First-principles data

clean monoclinic ZrO$_{2}$(-111) slab, surface O atom (bonded to 2 Zr, and to Ge of the adsorbate; 0.1 Å above the adsorbate-free surface's top heavy atom) beside reacted GeCl4 (split into Cl3Ge (on O and Zr) and Cl (on Zr)), at a coverage of 0.75/nm²; r2SCAN on r2SCAN+rVV10 geometries (remark: other products may be lower); Bader charge of O (ground state): -1.28 e; Bader charge of O (with the core hole, counting its charge): -0.78 e
reaction SiH3N(CH3)2* → N(CH3)2* + SiH3* on Si-terminated NbSi2(10-12) precovered with 3.9 N(CH3)2 per nm², lateral cell area: 1.53 nm²; rev-vdW-DF2 (remark: this method missed its lab check on clean surfaces' barriers; the layer rearranges into a higher form than its reference, and a lower one may exist; the barrier may be far too high, as the top wasn't joined to the reactant; a lower path, on which other bonds change too, may exist; no saddle, as the path falls straight to the products); energy of the proposed path's top relative to the gas-phase reactant: 0.78 eV
reaction Al(C2H5)(Cp)* → Al(C2H5)* + (Cp)* on Al-terminated Ni2Al3(10-11); harmonic transition-state theory on RPBE//rev-vdW-DF2 (remark: the saddle has no imaginary mode on a rigid slab); log10 of the backward rate constant in s⁻¹ (300 °C, per site at unit coverages): 6.1
β-Si$_{3}$N$_{4}$(0001) surface with 6.0 F and 6.0 NH per nm², Al atom (bonded to 2 C and Cl, and to F of the surface) of intact adsorbed AlMe2Cl, at a coverage of 0.67/nm²; PBEsol ΔSCF on r2SCAN+rVV10 geometries (remark: not checked against measurements); core-level Al 2p3/2 binding-energy shift (relative to Al bonded to 2 C and Cl in gaseous AlMe2Cl): -1.43 eV
amorphous oxide of In and Zn in the atomic ratio 1:2, O atom (bonded to 1 In and 3 Zn; 3.60 Å from the defect) at interstitial H (charge -1; as a hydroxyl; nearest metals Zn at 2.2 Å, Zn at 2.4 Å, Zn at 2.5 Å, In at 2.7 Å and In at 2.7 Å); HSE06 on r2SCAN geometries (remark: such values missed their lab check; a learned potential made the glass; metals trap two of the electrons, and in HSE06 such forms are almost never as stable as charge +1; includes a lasting rearrangement of the glass); quadrupole coupling C_Q of ¹⁷O: -1.75 MHz
reaction SiH3CH3* → CH3* + SiH3* on Si-terminated PtSi(011) (axes b < a < c) precovered with 15.8 Si per nm², lateral cell area: 1.58 nm²; r2SCAN+rVV10//rev-vdW-DF2 (remark: the same calculation in rev-vdW-DF2 missed its lab check on clean surfaces' barriers; the surface itself rearranges; the layer rearranges into a lower form than its reference; the search may have missed a lower arrangement of the layer); reverse activation barrier from the separately adsorbed products: 3.15 eV
wurtzite AlN (P63mc), Ru on Al's site, charge -2, spin 3/2, about C3v symmetry, nucleus: N with 4 Al at 1.88 to 1.90 Å, 3.35 Å from the atom with the most spin; DD-PBE0 on HSE06 geometries; isotropic ¹⁴N hyperfine coupling a: 1.40 MHz; axial ¹⁴N hyperfine coupling b (A∥ = a + 2b): 0.27 MHz; quadrupole coupling eQVzz/h of ¹⁴N: -0.10 MHz; net spin on the atom (in its Voronoi cell): 0.015 electrons
N vacancy near the SiO$_{2}$/polar-GaN interfaces, 1.3 Å deep in GaN, interface 1, Ga-face (0001) GaN/SiO$_{2}$; TASK (remark: one site in one model; the defect moves or rebonds away from this site; includes a wider rearrangement of the stack; an unsure charge correction; the same calculation in HSE06 missed its lab check); transition level above valence band of GaN (+3/+1): 1.77 eV